hydrogenated amorphous silicon carbonitride (SiCN:H) with 21% H (modelled as Si46N32C26H28), reaction Si-N + H2 → Si-H + H-N of one molecule with one Si-N bond, at one 1.74 Å bond picked as typical, with the attacked Si bonded to 2 N and 2 C, and the leaving N to 3 Si at angles of 90° and 129° to the bond, with the molecule beside it, before it reacts
functional: r2SCAN+rVV10
remark: the glass is a bond-switching model
Si–N distance (attacked atom to leaving atom): 1.76 Å
distance from the molecule-derived attacking H to the attacked Si site: 2.61 Å
distance between the attacking H of the molecule and the transferred H: 0.73 Å
distance between the leaving N and the transferred H: 2.15 Å

Si₄O₅N₂ with an amorphous structure, reaction Si-N + HBr → Si-Br + H-N of one molecule with one Si-N bond, at one 1.75 Å bond picked for a low product, with the attacked Si bonded to 2 O and 2 N, and the leaving N to 3 Si at angles of 88° and 137° to the bond, with the molecule beside it, before it reacts
functional: r2SCAN+rVV10
remark: a learned potential made the glass
Si–N distance (attacked atom to leaving atom): 1.75 Å
Si–Br distance (attacked atom to the molecule's Br): 3.93 Å
distance between the attacking molecule's bromine and the transferring hydrogen: 1.45 Å
distance between the leaving N and the transferred H: 4.11 Å